DFT (r2SCAN) predicts that Al4RhSr in Pmma has a Fermi-level DOS projected onto Sr 4d orbitals (per eV per Sr atom) of 0.27, a Fermi-level DOS projected onto Rh 4d orbitals (per eV per Rh atom) of 0.22 and a Fermi-level DOS projected onto Al 3p orbitals (per eV per Al atom) of 0.25.
DFT (r2SCAN) predicts that La2Au2Ga3 in C2/m has a Fermi-level DOS projected onto La 5d orbitals (per eV per La atom) of 0.81, a Fermi-level DOS projected onto La 4f orbitals (per eV per La atom) of 0.10, a Fermi-level DOS projected onto Au 5d orbitals (per eV per Au atom) of 0.11, a Fermi-level DOS projected onto Ga 4s orbitals (per eV per Ga atom) of 0.041 and a Fermi-level DOS projected onto Ga 4p orbitals (per eV per Ga atom) of 0.49.
DFT (r2SCAN) predicts that AgMg2 in P-62m has a Fermi-level DOS projected onto Ag 4d orbitals (per eV per Ag atom) of 0.023.
DFT (r2SCAN) gives Al3CuTi3Ge2 in P-62m a Fermi-level DOS projected onto Ti 3d orbitals (per eV per Ti atom) of 0.88, a Fermi-level DOS projected onto Cu 3d orbitals (per eV per Cu atom) of 0.026, a Fermi-level DOS projected onto Al 3p orbitals (per eV per Al atom) of 0.057, a Fermi-level DOS projected onto Ge 4s orbitals (per eV per Ge atom) of 0.001 and a Fermi-level DOS projected onto Ge 4p orbitals (per eV per Ge atom) of 0.028.
DFT (r2SCAN) gives PtMoVTi in F-43m a Fermi-level DOS projected onto Ti 3d orbitals (per eV per Ti atom) of 0.80, a Fermi-level DOS projected onto V 3d orbitals (per eV per V atom) of 2.42, a Fermi-level DOS projected onto Mo 4d orbitals (per eV per Mo atom) of 0.33 and a Fermi-level DOS projected onto Pt 5d orbitals (per eV per Pt atom) of 0.64.
r2SCAN+rVV10 gives PaKTe2 in R-3m a Fermi-level DOS projected onto Pa 6d orbitals (per eV per Pa atom) of 0.52, a Fermi-level DOS projected onto Pa 5f orbitals (per eV per Pa atom) of 0.89, a Fermi-level DOS projected onto Te 5s orbitals (per eV per Te atom) of 0.003 and a Fermi-level DOS projected onto Te 5p orbitals (per eV per Te atom) of 0.045.
DFT (r2SCAN) gives Co7Nb in Fm-3m a Fermi-level DOS projected onto Nb 4d orbitals (per eV per Nb atom) of 0.21 and a Fermi-level DOS projected onto Co 3d orbitals (per eV per Co atom) of 0.73.
DFT (r2SCAN) predicts that CuRu3Sc4 in P4/mmm has a Fermi-level DOS projected onto Sc 3d orbitals (per eV per Sc atom) of 0.41, a Fermi-level DOS projected onto Ru 4d orbitals (per eV per Ru atom) of 0.30 and a Fermi-level DOS projected onto Cu 3d orbitals (per eV per Cu atom) of 0.10.
DFT (r2SCAN) predicts that Pt4PdMnAs in P4/mmm has a Fermi-level DOS projected onto Mn 3d orbitals (per eV per Mn atom) of 0.16, a Fermi-level DOS projected onto Pd 4d orbitals (per eV per Pd atom) of 0.22, a Fermi-level DOS projected onto Pt 5d orbitals (per eV per Pt atom) of 0.29, a Fermi-level DOS projected onto As 4s orbitals (per eV per As atom) of 0.041 and a Fermi-level DOS projected onto As 4p orbitals (per eV per As atom) of 0.22.
DFT (r2SCAN) gives ZnAu3Ba2 in Fmmm a Fermi-level DOS projected onto Ba 5d orbitals (per eV per Ba atom) of 0.97, a Fermi-level DOS projected onto Au 5d orbitals (per eV per Au atom) of 0.054 and a Fermi-level DOS projected onto Zn 3d orbitals (per eV per Zn atom) of 0.005.
DFT (r2SCAN) predicts that Co6Ge2Si in Amm2 has a Fermi-level DOS projected onto Co 3d orbitals (per eV per Co atom) of 0.57, a Fermi-level DOS projected onto Ge 4s orbitals (per eV per Ge atom) of 0.021, a Fermi-level DOS projected onto Ge 4p orbitals (per eV per Ge atom) of 0.097 and a Fermi-level DOS projected onto Si 3p orbitals (per eV per Si atom) of 0.13.
DFT (r2SCAN) gives Zn3Mg3Ca in P6_3/m a Fermi-level DOS projected onto Ca 3d orbitals (per eV per Ca atom) of 0.69 and a Fermi-level DOS projected onto Zn 3d orbitals (per eV per Zn atom) of 0.005.
DFT (r2SCAN) predicts that AgAu5Zn in P4/mmm has a Fermi-level DOS projected onto Ag 4d orbitals (per eV per Ag atom) of 0.035, a Fermi-level DOS projected onto Au 5d orbitals (per eV per Au atom) of 0.094 and a Fermi-level DOS projected onto Zn 3d orbitals (per eV per Zn atom) of 0.009.
DFT (r2SCAN) predicts that CoY2Ca in P4/mmm has a Fermi-level DOS projected onto Ca 3d orbitals (per eV per Ca atom) of 0.39, a Fermi-level DOS projected onto Y 4d orbitals (per eV per Y atom) of 0.47 and a Fermi-level DOS projected onto Co 3d orbitals (per eV per Co atom) of 0.14.
DFT (r2SCAN) predicts that Pu2GdH8 in Immm has a Fermi-level DOS projected onto Gd 5d orbitals (per eV per Gd atom) of 0.14, a Fermi-level DOS projected onto Gd 4f orbitals (per eV per Gd atom) of 0.027, a Fermi-level DOS projected onto Pu 6d orbitals (per eV per Pu atom) of 0.12, a Fermi-level DOS projected onto Pu 5f orbitals (per eV per Pu atom) of 1.42 and a Fermi-level DOS projected onto H 1s orbitals (per eV per H atom) of 0.008.
DFT (r2SCAN) gives NiAgZn4 in C2/m a Fermi-level DOS projected onto Ni 3d orbitals (per eV per Ni atom) of 0.54, a Fermi-level DOS projected onto Ag 4d orbitals (per eV per Ag atom) of 0.029 and a Fermi-level DOS projected onto Zn 3d orbitals (per eV per Zn atom) of 0.006.
DFT (r2SCAN) predicts that TlCd3La4 in R-3m has a Fermi-level DOS projected onto La 5d orbitals (per eV per La atom) of 1.16, a Fermi-level DOS projected onto La 4f orbitals (per eV per La atom) of 0.14, a Fermi-level DOS projected onto Cd 4d orbitals (per eV per Cd atom) of 0.012, a Fermi-level DOS projected onto Tl 6s orbitals (per eV per Tl atom) of 0.036 and a Fermi-level DOS projected onto Tl 6p orbitals (per eV per Tl atom) of 0.80.
r2SCAN+rVV10 predicts that La4GeBiSe2 in P2/m has a Fermi-level DOS projected onto Se 4p orbitals (per eV per Se atom) of 0.045.
DFT (r2SCAN) predicts that CoScGe in Pnma has a Fermi-level DOS projected onto Sc 3d orbitals (per eV per Sc atom) of 0.30, a Fermi-level DOS projected onto Co 3d orbitals (per eV per Co atom) of 0.36, a Fermi-level DOS projected onto Ge 4s orbitals (per eV per Ge atom) of 0.010 and a Fermi-level DOS projected onto Ge 4p orbitals (per eV per Ge atom) of 0.14.
DFT (r2SCAN) gives UBC in Cmcm a Fermi-level DOS projected onto U 6d orbitals (per eV per U atom) of 0.20, a Fermi-level DOS projected onto U 5f orbitals (per eV per U atom) of 1.85, a Fermi-level DOS projected onto B 2p orbitals (per eV per B atom) of 0.060 and a Fermi-level DOS projected onto C 2p orbitals (per eV per C atom) of 0.035.
DFT (r2SCAN) predicts that Fe3AlGe in R-3m has a Fermi-level DOS projected onto Fe 3d orbitals (per eV per Fe atom) of 0.35, a Fermi-level DOS projected onto Al 3p orbitals (per eV per Al atom) of 0.17, a Fermi-level DOS projected onto Ge 4s orbitals (per eV per Ge atom) of 0.021 and a Fermi-level DOS projected onto Ge 4p orbitals (per eV per Ge atom) of 0.14.
DFT (r2SCAN) predicts that TlPd6Pa in P4/mmm has a Fermi-level DOS projected onto Pa 6d orbitals (per eV per Pa atom) of 0.098, a Fermi-level DOS projected onto Pa 5f orbitals (per eV per Pa atom) of 0.32, a Fermi-level DOS projected onto Pd 4d orbitals (per eV per Pd atom) of 0.041, a Fermi-level DOS projected onto Tl 6s orbitals (per eV per Tl atom) of 0.024 and a Fermi-level DOS projected onto Tl 6p orbitals (per eV per Tl atom) of 0.27.
DFT (r2SCAN) gives Ba8Pd5Au in I-4 a Fermi-level DOS projected onto Ba 5d orbitals (per eV per Ba atom) of 0.76, a Fermi-level DOS projected onto Pd 4d orbitals (per eV per Pd atom) of 0.073 and a Fermi-level DOS projected onto Au 5d orbitals (per eV per Au atom) of 0.031.
DFT (r2SCAN) gives ZnMgY in P6_3/mmc a Fermi-level DOS projected onto Y 4d orbitals (per eV per Y atom) of 1.22 and a Fermi-level DOS projected onto Zn 3d orbitals (per eV per Zn atom) of 0.012.
DFT (r2SCAN) predicts that Cr5TiP3 in P2_1/m has a Fermi-level DOS projected onto Ti 3d orbitals (per eV per Ti atom) of 0.75, a Fermi-level DOS projected onto Cr 3d orbitals (per eV per Cr atom) of 0.57 and a Fermi-level DOS projected onto P 3p orbitals (per eV per P atom) of 0.076.
DFT (r2SCAN) gives Rh2BiSe2 in P2_1/m a Fermi-level DOS projected onto Bi 6s orbitals (per eV per Bi atom) of 0.056, a Fermi-level DOS projected onto Bi 6p orbitals (per eV per Bi atom) of 0.30, a Fermi-level DOS projected onto Rh 4d orbitals (per eV per Rh atom) of 0.60 and a Fermi-level DOS projected onto Se 4p orbitals (per eV per Se atom) of 0.42.
DFT (r2SCAN) predicts that GaAu2Ag4 in Cmmm has a Fermi-level DOS projected onto Ag 4d orbitals (per eV per Ag atom) of 0.046, a Fermi-level DOS projected onto Au 5d orbitals (per eV per Au atom) of 0.084, a Fermi-level DOS projected onto Ga 4s orbitals (per eV per Ga atom) of 0.060 and a Fermi-level DOS projected onto Ga 4p orbitals (per eV per Ga atom) of 0.62.
DFT (r2SCAN) gives SnNb5B2 in I4/mcm a Fermi-level DOS projected onto Nb 4d orbitals (per eV per Nb atom) of 0.57, a Fermi-level DOS projected onto Sn 5s orbitals (per eV per Sn atom) of 0.010, a Fermi-level DOS projected onto Sn 5p orbitals (per eV per Sn atom) of 0.048 and a Fermi-level DOS projected onto B 2p orbitals (per eV per B atom) of 0.087.
DFT (r2SCAN) predicts that IrY2Ge6 in Cmce has a Fermi-level DOS projected onto Y 4d orbitals (per eV per Y atom) of 0.36, a Fermi-level DOS projected onto Ir 5d orbitals (per eV per Ir atom) of 0.21, a Fermi-level DOS projected onto Ge 4s orbitals (per eV per Ge atom) of 0.015 and a Fermi-level DOS projected onto Ge 4p orbitals (per eV per Ge atom) of 0.13.
DFT (r2SCAN) predicts that Al2Zn9La3 in Immm has a Fermi-level DOS projected onto La 5d orbitals (per eV per La atom) of 1.14, a Fermi-level DOS projected onto La 4f orbitals (per eV per La atom) of 0.13, a Fermi-level DOS projected onto Zn 3d orbitals (per eV per Zn atom) of 0.012 and a Fermi-level DOS projected onto Al 3p orbitals (per eV per Al atom) of 0.38.
DFT (r2SCAN) gives Ti4Hf3As4 in Immm a Fermi-level DOS projected onto Hf 5d orbitals (per eV per Hf atom) of 0.42, a Fermi-level DOS projected onto Ti 3d orbitals (per eV per Ti atom) of 0.87, a Fermi-level DOS projected onto As 4s orbitals (per eV per As atom) of 0.010 and a Fermi-level DOS projected onto As 4p orbitals (per eV per As atom) of 0.055.
DFT (r2SCAN) predicts that PdMg5 in P-62m has a Fermi-level DOS projected onto Pd 4d orbitals (per eV per Pd atom) of 0.12.